Calculated properties

In5N2Sb3 (Imm2, orthorhombic), under 3 GPa by DFT-r2SCAN -> lattice constant a 3.358 Å, lattice constant b 24.35 Å, lattice constant c 5.514 Å, density 7.125 g/cm³, mean distance to the nearest neighbour 2.456 Å, shortest distance from In to its first shell of neighbours 2.107 Å
Cd2SeTe (P-4m2, tetragonal) by DFT (LDA) -> mean electron mass 0.04 electron masses